PBEsol run on tetragonal Sr2TiSnO6 [I4/m, no. 87] finished: highest zone-centre vibration of the computed cell = 785.1 cm⁻¹
PBEsol run on KRb3Pt2H4 [P-4m2], -0.8% uniaxial strain along [100] finished: volume = 25.2 Å³ per atom
HSE06 run on orthorhombic YPdCdGe2 [F222, no. 22] finished: calculated band gap = 0.00 eV
PBEsol run on Li3SbSe3S [Cm] finished: energy of formation = -0.76 eV per atom